H(ads) on the (Al,Ir)-terminated (110) face of IrAl, 2.0 H/nm², most stable site
functional: rev-vdW-DF2
maximum atomic displacement d_max in the host: 0.07 Å
host strain energy E_strain: 0.06 eV

transition state for Cl penetration into the Al-terminated RuAl(100) surface, Cl at 1.4 at./nm², between its strongest binding sites on the surface and within 2.15 Å below it
functional: rev-vdW-DF2
remark: the saddle leads to a state with a displaced host atom
maximum atomic displacement d_max in the host: 2.63 Å
host strain energy E_strain: 5.73 eV